Task: estimate the DFT (r2SCAN) result for Sc5ZrSn3 (P63/mcm).
Answer: nearest neighbours (Sc–Sn) 2.90 Å, nearest neighbours (Sc–Sc) 3.06 Å and nearest neighbours (Zr–Zr) 3.06 Å

Task: estimate the DFT (r2SCAN) result for Mg2K2TeO6 (#12).
Answer: elastic constant (C46) 5.5 GPa

Q: What does DFT (r2SCAN) give for ordered ScAs0.25P0.75 (#65)?
A: The mean interband ε2 from 800 to 2500 nm is 7.9.

Task: estimate the DFT (r2SCAN) result for Sn4In (#71).
Answer: interband ε2 (3 eV) 8.0 and interband ε2 (5 eV) 1.3

Task: estimate the hybrid DFT (HSE06) result for Sr2AgB2O6 (#12).
Answer: calculated least direct gap 2.09 eV

Q: What does DFT (r2SCAN) give for CuYbSi (#194)?
A: The largest spin moment within a sphere is 0.40 μB and the best other order less best altermagnet is -3.9 meV per magnetic atom.

Task: estimate the r2SCAN+rVV10 result for SnMnNa2Se4 (#82).
Answer: hole mass (in the ab plane) 5.8 m_e and hole mass (along c) 3.2 m_e

Q: What does r2SCAN+rVV10 give for BiFrO2 (#15)?
A: The volume is 24.8 Å³ per atom.